Simulation summary

r2SCAN+rVV10 predicts that the reaction Ta-O + CH3OH → Ta-OCH3 + H-O of one molecule with one Ta-O bond in Ta₂O₅ glass (after reaction at a single typical 2.03 Å bond, target Ta originally 6-fold coordinated by O, leaving O 3-fold by Ta at 130° and 135° to the bond) (remark: a learned potential made the glass; other bonds change too; the attacked bond doesn't fully break) has a d(Ta–O) between the attacked and leaving atoms of 2.41 Å, a Ta(attacked)–O(molecule) distance of 2.09 Å, a distance between the attacking molecule's oxygen and the transferring hydrogen of 2.67 Å and a d(O_leaving–H_transferred) of 0.99 Å.